{"formula": "21R-SiC", "sg": "R3m", "case": "+1.5% uniaxial strain along [0001], other dimensions held", "xc": "SevenNet-0 (machine-learned potential)", "total energy per atom referenced to zero strain [meV atom⁻¹]": 3.046, "uniaxial stress (tension positive) [GPa]": 6.135}
{"formula": "CdZnO2", "sg": "P-4m2", "case": "-0.75% uniaxial strain along [100]", "xc": "PBE", "total energy per atom referenced to zero strain [meV atom⁻¹]": 0.259, "uniaxial stress (tension positive) [GPa]": -0.569}
{"formula": "monoclinic ordered Na0.25Li1.75O", "sg": "Cm", "case": "+1% biaxial strain in the (010) plane, other dimensions held", "xc": "SevenNet-l3i5+D3(BJ) (machine-learned potential)", "total energy per atom referenced to zero strain [meV atom⁻¹]": 0.883, "direction-averaged in-plane stress σip (positive for tension) [GPa]": 1.597}
{"formula": "tetragonal ordered Ga0.5Al0.5N", "sg": "P4/mmm", "case": "-1.6% biaxial strain in the (001) plane", "xc": "SevenNet-0 (machine-learned potential)", "total energy per atom referenced to zero strain [meV atom⁻¹]": 3.376, "direction-averaged in-plane stress σip (positive for tension) [GPa]": -3.738}
{"formula": "orthorhombic SnGe5", "sg": "Imm2", "case": "+1.6% biaxial strain in the (100) plane", "xc": "GFN1-xTB (tight binding)", "total energy per atom referenced to zero strain [meV atom⁻¹]": 4.992, "direction-averaged in-plane stress σip (positive for tension) [GPa]": 1.917}
{"formula": "orthorhombic ordered Sn0.25Si0.75O2", "sg": "Pmm2", "case": "-1% uniaxial strain along [001]", "xc": "rigid-ion Morse (force field)", "total energy per atom referenced to zero strain [meV atom⁻¹]": 1.209, "uniaxial stress (tension positive) [GPa]": -4.285}
{"formula": "WMoSe4", "case": "sheet, +3.6% uniaxial strain in its plane, at right angles to a shortest lattice vector, other dimensions held", "xc": "PBEsol", "total energy per atom referenced to zero strain [meV atom⁻¹]": 13.74, "uniaxial stress as force per unit width (positive for tension) [N/m]": 3.950}
{"formula": "GeSi2O6", "sg": "C2", "case": "-2.4% biaxial strain in the (001) plane", "xc": "PBEsol", "total energy per atom referenced to zero strain [meV atom⁻¹]": 3.848, "direction-averaged in-plane stress σip (positive for tension) [GPa]": -2.018}
{"formula": "hexagonal KSrCO3F", "sg": "P-6m2", "case": "+4.5% uniaxial strain along [0001]", "xc": "CHGNet 0.3.0 (machine-learned potential)", "total energy per atom referenced to zero strain [meV atom⁻¹]": 6.901, "uniaxial stress (tension positive) [GPa]": 2.737}
{"formula": "HfTi2Nb2N5", "sg": "R-3m", "case": "-2.4% uniaxial strain along [11-20]", "xc": "PET-MAD-S 1.6 (machine-learned potential)", "total energy per atom referenced to zero strain [meV atom⁻¹]": 4.994, "uniaxial stress (tension positive) [GPa]": -6.332}
{"formula": "BiSb3Se2Te3S", "sg": "Cm", "case": "+2.4% shear strain between [010] and [100]", "xc": "revPBE+D3(BJ)", "total energy per atom referenced to zero strain [meV atom⁻¹]": 1.830, "shear stress component [GPa]": 0.856}
{"formula": "rhombohedral PbSnSSe", "sg": "R3m", "case": "-1.6% biaxial strain in the (0001) plane", "xc": "LDA", "total energy per atom referenced to zero strain [meV atom⁻¹]": 3.563, "direction-averaged in-plane stress σip (positive for tension) [GPa]": -1.405}
{"formula": "monoclinic MgZn2O3", "sg": "Cm", "case": "+2.4% uniaxial strain along [100], other dimensions held", "xc": "PBE", "total energy per atom referenced to zero strain [meV atom⁻¹]": 3.607, "uniaxial stress (tension positive) [GPa]": 4.177}
{"formula": "rhombohedral ordered ZnS0.2Se0.4Te0.4", "sg": "R3m", "case": "+1.2% uniaxial strain along [11-20]", "xc": "Stillinger-Weber (force field)", "total energy per atom referenced to zero strain [meV atom⁻¹]": 1.165, "uniaxial stress (tension positive) [GPa]": 1.233}
{"formula": "monoclinic MnFe7", "sg": "P2/m", "case": "+1% biaxial strain in the (001) plane", "xc": "MEAM (force field)", "total energy per atom referenced to zero strain [meV atom⁻¹]": 2.276, "direction-averaged in-plane stress σip (positive for tension) [GPa]": 3.057}
{"formula": "Bi3Te2Se", "sg": "P3m1", "case": "-4.5% uniaxial strain along [1-100]", "xc": "LDA", "total energy per atom referenced to zero strain [meV atom⁻¹]": 11.66, "uniaxial stress (tension positive) [GPa]": -2.575}
{"formula": "orthorhombic SiO2", "sg": "Fddd", "case": "+1% uniaxial strain along [100]", "xc": "SevenNet-l3i5 (machine-learned potential)", "total energy per atom referenced to zero strain [meV atom⁻¹]": 0.551, "uniaxial stress (tension positive) [GPa]": 1.271}
{"formula": "rhombohedral ordered Sc0.5Ga0.5N", "sg": "R-3m", "case": "-3% uniaxial strain along [11-20]", "xc": "PBEsol", "total energy per atom referenced to zero strain [meV atom⁻¹]": 9.842, "uniaxial stress (tension positive) [GPa]": -10.58}
{"formula": "rhombohedral WSSe", "sg": "R3m", "case": "+1.5% biaxial strain in the (0001) plane, other dimensions held", "xc": "GFN1-xTB (tight binding)", "total energy per atom referenced to zero strain [meV atom⁻¹]": 5.499, "direction-averaged in-plane stress σip (positive for tension) [GPa]": 3.253}
{"formula": "Mg3ZnO4", "sg": "Pmmm", "case": "-3% uniaxial strain along [100]", "xc": "WC", "total energy per atom referenced to zero strain [meV atom⁻¹]": 8.389, "uniaxial stress (tension positive) [GPa]": -9.539}
{"formula": "tetragonal RuCuAl4", "sg": "P4/mmm", "case": "+2% biaxial strain in the (001) plane, other dimensions held", "xc": "MACE-MPA-0 (machine-learned potential)", "total energy per atom referenced to zero strain [meV atom⁻¹]": 10.57, "direction-averaged in-plane stress σip (positive for tension) [GPa]": 4.865}
{"formula": "trigonal Cs2TiF6", "sg": "P-3m1", "case": "-0.75% biaxial strain in the (0001) plane", "xc": "PBEsol", "total energy per atom referenced to zero strain [meV atom⁻¹]": 0.340, "direction-averaged in-plane stress σip (positive for tension) [GPa]": -0.375}
{"formula": "W6Mo", "sg": "Fmmm", "case": "-2% biaxial strain in the (010) plane", "xc": "EAM (force field)", "total energy per atom referenced to zero strain [meV atom⁻¹]": 23.38, "direction-averaged in-plane stress σip (positive for tension) [GPa]": -12.25}
{"formula": "BaSrTi2O6", "sg": "Fm-3m", "case": "+1% biaxial strain in the (001) plane", "xc": "rigid-ion Morse (force field)", "total energy per atom referenced to zero strain [meV atom⁻¹]": 1.731, "direction-averaged in-plane stress σip (positive for tension) [GPa]": 2.193}
{"formula": "wurtzite ZnS", "sg": "P63mc", "case": "-0.5% biaxial strain in the (0001) plane", "xc": "SCAN", "total energy per atom referenced to zero strain [meV atom⁻¹]": 0.736, "direction-averaged in-plane stress σip (positive for tension) [GPa]": -0.855}
{"formula": "clinopyroxene MgGeO3", "case": "+3.6% uniaxial strain along [001], other dimensions held", "xc": "rigid-ion Morse (force field)", "total energy per atom referenced to zero strain [meV atom⁻¹]": 7.530, "uniaxial stress (tension positive) [GPa]": 5.464}
{"formula": "orthorhombic ordered W0.75Mo0.25Se2", "sg": "Pmm2", "case": "-1% biaxial strain in the (010) plane", "xc": "PBE+D3(BJ)", "total energy per atom referenced to zero strain [meV atom⁻¹]": 3.133, "direction-averaged in-plane stress σip (positive for tension) [GPa]": -2.401}
{"formula": "tetragonal Bi2O2Se", "sg": "I4/mmm", "case": "-1.6% uniaxial strain along [001]", "xc": "PBEsol", "total energy per atom referenced to zero strain [meV atom⁻¹]": 1.753, "uniaxial stress (tension positive) [GPa]": -1.768}
{"formula": "Cd2AsI", "sg": "R-3m", "case": "+1% biaxial strain in the (10-10) plane", "xc": "PET-OMat-S (machine-learned potential)", "total energy per atom referenced to zero strain [meV atom⁻¹]": 0.811, "direction-averaged in-plane stress σip (positive for tension) [GPa]": 0.436}
{"formula": "orthorhombic SnSi2Ge3", "sg": "Imm2", "case": "-2% uniaxial strain along [010]", "xc": "PBEsol", "total energy per atom referenced to zero strain [meV atom⁻¹]": 3.798, "uniaxial stress (tension positive) [GPa]": -2.559}
{"formula": "trigonal Ge2Si", "sg": "P3m1", "case": "-2% uniaxial strain along [11-20]", "xc": "PET-OMAD-S (machine-learned potential)", "total energy per atom referenced to zero strain [meV atom⁻¹]": 3.413, "uniaxial stress (tension positive) [GPa]": -2.513}
{"formula": "monoclinic ordered Hf0.5Ti0.5O2", "sg": "P2/c", "case": "+1% uniaxial strain along [001]", "xc": "PBE", "total energy per atom referenced to zero strain [meV atom⁻¹]": 0.834, "uniaxial stress (tension positive) [GPa]": 2.419}